{"formula": "AuGaS2", "sg": "C2/m", "xc": "r2SCAN meta-GGA", "density of states within about 0.2 eV of the Fermi level [states/eV per atom]": 0.251, "mean Fermi velocity [10⁵ m/s]": 5.444}
{"formula": "L21 TiFe2Sn", "case": "-0.8% biaxial strain in the (001) plane", "xc": "AM05", "density of states within about 0.2 eV of the Fermi level [states/eV per atom]": 0.268, "mean Fermi velocity [10⁵ m/s]": 1.563}
{"formula": "Ni2Cu3", "sg": "C2/m, no. 12", "case": "+1.2% biaxial strain in the (001) plane", "xc": "GGA-PBE", "remark": "doubtful", "density of states within about 0.2 eV of the Fermi level [states/eV per atom]": 0.761}
{"formula": "Ti2SeS", "sg": "Pmm2, no. 25", "case": "+1.2% biaxial strain in the (010) plane", "xc": "DFT-LDA", "remark": "doubtful", "density of states within about 0.2 eV of the Fermi level [states/eV per atom]": 0.202}